gas-phase dissociative ionization e⁻ + RhCp(CO)(NMe3) → RhCp(CO)⁺ + NMe3 + 2 e⁻ | r2SCAN-D4//ωB97X-D3(BJ) (remark: not checked against measurements) | reaction threshold energy from thermochemistry at 0 K: 8.31 eV
gas-phase ion-pair formation e⁻ + TiF3(NMe2) → TiF2(NMe2)⁺ + F⁻ + e⁻ | ωB97M-V//ωB97X-D3(BJ) (remark: not checked against measurements) | reaction threshold energy from thermochemistry at 0 K: 9.97 eV